At the r2SCAN level, Y3Mg3RhIr2 (P-62m) shows a modulus of elasticity in shear of 38.6 GPa, a tensile modulus of 102 GPa, a lateral contraction ratio ν of 0.32, a theoretical density of 7.46 g/cm3, a bulk modulus B of 95.7 GPa and a universal anisotropy factor A_U of 0.39.

According to r2SCAN+U, InCrWO6 (P-31c) has a modulus of elasticity in shear of 85.2 GPa, a tensile modulus of 221 GPa, a lateral contraction ratio ν of 0.30, a theoretical density of 7.25 g/cm3, a bulk modulus B of 179 GPa and a universal anisotropy factor A_U of 0.20.

According to r2SCAN, SrCaZn2Ga2 (P-3m1) has a modulus of elasticity in shear of 38.6 GPa, a tensile modulus of 91.6 GPa, a lateral contraction ratio ν of 0.19, a theoretical density of 4.87 g/cm3, a bulk modulus B of 47.0 GPa and a universal anisotropy factor A_U of 0.51.

At the r2SCAN level, MoZnAl2 (I-4m2) shows a modulus of elasticity in shear of 112 GPa, a tensile modulus of 269 GPa, a lateral contraction ratio ν of 0.20, a theoretical density of 6.17 g/cm3, a bulk modulus B of 152 GPa and a universal anisotropy factor A_U of 0.38.

According to r2SCAN, EuNiSi2 (Cmcm) has a modulus of elasticity in shear of 67.4 GPa, a tensile modulus of 166 GPa, a lateral contraction ratio ν of 0.23, a theoretical density of 6.47 g/cm3, a bulk modulus B of 103 GPa and a universal anisotropy factor A_U of 0.23.

According to r2SCAN, La2Pt4CuGa3 (P-4m2) has a modulus of elasticity in shear of 29.5 GPa, a tensile modulus of 82.3 GPa, a lateral contraction ratio ν of 0.39, a theoretical density of 11.6 g/cm3, a bulk modulus B of 130 GPa and a universal anisotropy factor A_U of 0.83.

At the r2SCAN level, LaMgN3 (P-1) shows a modulus of elasticity in shear of 58.1 GPa, a tensile modulus of 142 GPa, a lateral contraction ratio ν of 0.22, a theoretical density of 4.99 g/cm3, a bulk modulus B of 84.7 GPa and a universal anisotropy factor A_U of 0.51.

At the r2SCAN level, SrNiCu2Ga4 (R-3m) shows a modulus of elasticity in shear of 37.6 GPa, a tensile modulus of 97.3 GPa, a lateral contraction ratio ν of 0.30, a theoretical density of 6.68 g/cm3, a bulk modulus B of 77.1 GPa and a universal anisotropy factor A_U of 2.2.